With DFT-r2SCAN, we obtain for TaScO4 (space group I4_1/a) (remark: doubtful: it includes the strain energy of another functional's geometry) a formation energy of -3.4 eV atom⁻¹.